* gas-phase reaction CoF2 + H2 → CoHF + HF: transition-state theory on CCSD(T)//PBE0-D3(BJ) (remark: not checked against measurements; the saddle lies below the separated products; the program warned about an electronic state; oxidative addition wasn't searched) log10 of the rate per molecule in s⁻¹ under 100 Pa of the co-reactant (200 °C) -5.2, log10 of the rate per molecule in s⁻¹ under 100 Pa of the co-reactant (300 °C) -3.4, log10 of the rate per molecule in s⁻¹ under 100 Pa of the co-reactant (400 °C) -2.2